With DFT (r2SCAN), we obtain for the interstitial-substitutional B-F pair (F on the Cu site) in Cu in Fm3̄m (108-atom host supercell, defects separated by 1.42 Å, no host atom adjacent to both, 4 copper atoms next to the boron) an excess relaxation volume of the pair over the two separated defects combined of -2.9 Å3, a largest displacement among the host lattice atoms of 0.14 Å, a partial charge on boron from Bader analysis of 0.50 e, a shortest B-Cu interatomic distance of 2.04 Å, a partial charge on fluorine from Bader analysis of -0.92 e and a shortest F-Cu interatomic distance of 2.33 Å.